First-principles data

Task: estimate the DFT-r2SCAN result for the (210) facet of periclase (magnesium monoxide) (a half layer of MgO termination above MgO, from the bulk band edges).
Answer: ionization energy 5.60 eV
In the lab, MgO (Fm-3m) shows an ionisation energy of 9.1 eV (UPS).

Q: What does DFT-r2SCAN give for the (101̄4) facet of GdAlO₃ (gadolinium orthoaluminate) [R3̄c] (O termination above GdAlO)?
A: The calculated gap at face is 4.12 eV.

Task: estimate the DFT-r2SCAN result for the Al–Hf exchange defect in AlHf₃N [Cmcm] (charge: 0).
Answer: energy to exchange two nearby atoms 3.53 eV

Q: What does r2SCAN+rVV10 give for Y₃LaSe₆ (100) [P2₁/m] (Se termination above Y, Se and Se, from the bulk band edges)?
A: The electron affinity is 4.09 eV.

Q: What does DFT-r2SCAN give for WCaSr₂O₆ (001) [P2₁/c] (2 O termination above CaW, from the bulk band edges)?
A: The electron affinity is 2.52 eV.

Task: estimate the DFT-r2SCAN result for Zn₂FeZr₆ (112̄0) [P6̄2m] (2 Zr termination above FeZn₂ and, on the other side, Zr termination above 2 Zr).
Answer: mean surface energy 1.57 J/m² and mean tensile surface stress averaged over directions 0.9 N/m

Task: estimate the r2SCAN with HSE06 band edges result for antimony on the magnesium site in Mg₄Sb₂O₉ [P3̄c1] (defect at 4d (1/3, 2/3, 0.02), optimal synthesis conditions for its formation) (remark: further charges may be stable).
Answer: formation energy with Fermi level at valence band top (charge +3) -6.93 eV, formation energy with Fermi level at valence band top (charge +2) -3.94 eV and formation energy with Fermi level at valence band top (charge +1) -1.10 eV

Task: estimate the DFT-HSE06 result for C on O's site next to La on Zr's site in HfZrO4 [Pc] (an ordered alloy) (remark: the host may rearrange around C_O–La_Zr(+3)).
Answer: transition level above valence band (+3/+1) 2.92 eV and transition level below conduction band (+3/+1) 2.66 eV

Q: What does r2SCAN+rVV10 with HSE06 band edges give for Cs vacancy in CsGaSe3 [P21/c] (remark: further charges may be stable)?
A: The emission width at 300 K (electron capture at charge 0) is 0.43 eV.

Q: What does r2SCAN with HSE06 band edges give for yttrium-site zirconium in SrY₂O₄ (strontium yttrate) [Cmcm] (remark: further charges may be stable)?
A: The transition level above valence band (+1/0) is 4.08 eV and the transition level below conduction band (+1/0) is 0.62 eV.

Q: What does r2SCAN with HSE06 band edges give for oxygen-site chlorine in Al₅Bi₃O₁₂ [Ia3̄d] (at the allowed chemical potentials that minimize its formation energy)?
A: The formation energy with Fermi level in mid gap is 3.60 eV.

Task: estimate the RPA+ on HSE06's orbitals result for Fe migration by the interstitial mechanism in HfO2 (polar orthorhombic, charge 0, unpaired electrons: 2) (remark: this method missed its lab check).
Answer: migration barrier (along [0 0 1]) 1.55 eV

Task: estimate the DFT-r2SCAN result for InPtTb (112̄1) [P6̄2m] (PtIn termination above Tb).
Answer: work function 4.07 eV

Task: estimate the DFT-r2SCAN result for the (112) facet of LaNbO₄ (lanthanum orthoniobate) [I4₁/a] (O termination above 2 O).
Answer: surface energy 1.01 J/m2

Task: estimate the DFT-r2SCAN result for the (100) surface of Ba2SmCu3O6 [P4/mmm] (ending in Cu2.5O3 (out of Cu3O4) over Ba2SmO2).
Answer: work function 5.12 eV

Q: What does DFT-r2SCAN give for Fe₃Ge₂ (0001) [R3̄m] (3 Fe termination above Ge)?
A: The work function is 4.63 eV.

Task: estimate the DFT-r2SCAN result for a dilute Mn impurity in In₈PtCe₂ [P4/mmm] (remark: it replaces Pt).
Answer: heat of solution at saturation 0.07 eV, change of volume 3.9 Å³ per solute atom and solute moment 3.5 μB

Task: estimate the r2SCAN+rVV10 with HSE06 band edges result for Cd on Te's site in MgCd3Te4 [I-42m] (remark: further charges may be stable).
Answer: transition level above valence band (+2/0) 1.04 eV, transition level below conduction band (+2/0) 0.97 eV, transition level above valence band (0/-1) 1.91 eV and transition level below conduction band (0/-1) 0.10 eV

Task: estimate the DFT-r2SCAN result for the (0001) surface of HgGa4P4Se [R3m] (ending in half a plane of Hg over P, from the bulk band edges).
Answer: ionization energy 4.46 eV

Task: estimate the r2SCAN with HSE06 band edges result for gallium-site magnesium in Ga₇BN₈ [Cm] (at (0.34, 0.24, 0.17) on the 4b Wyckoff position).
Answer: unpaired electrons (charge 0) 1 and unpaired electrons (charge -1) 0.00

Task: estimate the r2SCAN+rVV10 with HSE06 band edges result for ruthenium in an interstitial position in rhombohedral germanium(II) telluride.
Answer: transition level above valence band (+1/0) 0.00 eV, transition level below conduction band (+1/0) 0.72 eV, transition level above valence band (0/-1) 0.37 eV, transition level below conduction band (0/-1) 0.36 eV, transition level above valence band (-1/-2) 0.43 eV and transition level below conduction band (-1/-2) 0.29 eV

Task: estimate the r2SCAN+rVV10 result for CrTeI [Pmmn].
Answer: calculated band gap with spin-orbit coupling 0.00 eV

Q: What does DFT-r2SCAN give for the (101̄0) facet of Fe(IO₃)₃ (ferric iodate) [P6₃] (O termination above O, I and O, from the bulk band edges)?
A: The ionization energy is 8.10 eV.

Task: estimate the r2SCAN+U result for β-oxovanadium(IV) sulfate (101) (O termination above V, from the bulk band edges).
Answer: electron affinity 5.94 eV